Calculated properties

Q: What does rev-vdW-DF2 give for Ta((CH3)3CNH2)N adsorbed on N-terminated ε-TaN(10-11)?
A: The shortest bond from adsorbate Ta to surface N is 2.18 Å, the shortest bond from adsorbate Ta to surface Ta is 2.67 Å, the shortest bond from adsorbate N to surface Ta is 2.06 Å, the C-C bond length within the adsorbate is 1.53 Å, the longest Ta-N bond length within the adsorbate is 2.28 Å and the C-N bond length within the adsorbate is 1.50 Å.